## PbHgZnTe3 (I4mm), at 3 GPa
r²SCAN results
volume: 28 Å³/atom

## Sb$_3$S$_3$O$_2$ (I4/mmm, no. 139), -1.5% biaxial strain in the (001) plane
SevenNet-0+D3(BJ) (machine-learned potential) results
volume: 19 Å³/atom